Calculated properties

According to r2SCAN, L12 HfPt3 in Pm-3m (-2.25% biaxial strain in the (001) plane, other dimensions held) (remark: without LO-TO splitting) has an ω_max(Γ) of 188 cm⁻¹. At the HSE06 level, TiAuZnAl in Pmmm (on the lattice of TiAuZnGa) shows a computed E_g of 0.00 eV. At the PBEsol level, Cd₂O₆SrTe in R3̄ (remark: without LO-TO splitting) shows an ω_max(Γ) of 690 cm⁻¹. According to LDA (VWN), CNTi₂ in Pnnm (using the Zr₂CN cell parameters) has a near-Fermi-level density of states (DOS, window half-width ≈ 0.2 eV) of 0.439 states/eV per atom.